Calculated properties

HSE predicts that trigonal Pb3P2Se6 (P-3, trigonal) has a calculated smallest valence-to-conduction band gap at the same k-point of 1.891 eV.